{"compound": "InGaB2As4", "space_group": "P1", "system": "+0.75% biaxial strain in the (001) plane", "method": "r²SCAN", "lattice constant a [Å]": 7.711, "lattice constant b [Å]": 7.711, "lattice constant c [Å]": 8.250, "density [g/cm³]": 5.432, "mean distance to the nearest neighbour [Å]": 2.250, "shortest distance from In to its first shell of neighbours [Å]": 2.534}
{"compound": "hexagonal Lu₆PtIn₂", "space_group": "P6̄2m, No. 189", "method": "r²SCAN", "density [g/cm³]": 10.49, "mean distance to the nearest neighbour [Å]": 3.049, "lattice constant a [Å]": 8.473, "lattice constant c [Å]": 3.755, "mean distance from the Pt site to its 6 nearest neighbours [Å]": 2.826}
{"compound": "tetragonal xenon(II) fluoride", "space_group": "I4/mmm, No. 139", "method": "r²SCAN+D3(BJ)", "remark": "doubtful", "lattice constant a [Å]": 4.213, "measured": "a = 4.315, c = 6.995 Å (body-centered tetragonal)"}
{"compound": "Bi3O4I", "space_group": "P4/mmm", "method": "HSE", "energy of formation [eV/atom]": -1.12}
{"compound": "monoclinic Ba₄SiGe₃", "space_group": "Cm, No. 8", "method": "HSE", "volume [Å³/atom]": 32.7}
{"compound": "tetragonal CdSiN₂", "space_group": "I4̄2d, No. 122", "system": "-2.4% biaxial strain in the (001) plane", "method": "GLLB-SC", "mean electron mass [m_e]": 0.32}
{"compound": "hexagonal lithium aluminium oxide", "space_group": "P6₃/mmc, No. 194", "system": "at 4 GPa", "method": "HSE", "calculated band gap [eV]": 5.81}
{"compound": "hexagonal ZrMnGaC", "space_group": "P6̄m2, No. 187", "method": "r²SCAN", "remark": "doubtful", "volume [Å³/atom]": 14.3}
{"compound": "SrCuZnAs2", "space_group": "C2", "method": "GGA-PBEsol", "energy of formation [eV/atom]": -0.54}
{"compound": "orthorhombic K₂BaIrO₅", "space_group": "Immm, No. 71", "system": "at 8 GPa", "method": "GGA-PBEsol", "density of states within about 0.2 eV of the Fermi level [states/eV per atom]": 0.580}
{"compound": "tetragonal Ba₂Mo₂NO₅", "space_group": "P4/mmm, No. 123", "method": "PBEsol+DMFT", "largest lasting moment of a d shell in the paramagnet [μB]": 0.280, "largest instantaneous moment of a d shell [μB]": 1.696, "mass enhancement of the quasiparticles": 1.301}
{"compound": "La2CuO4", "space_group": "Cmce", "system": "+0.75% shear strain between [001] and [100]", "method": "PBEsol+DMFT", "largest lasting moment of a d shell in the paramagnet [μB]": 0.794, "largest instantaneous moment of a d shell [μB]": 0.919}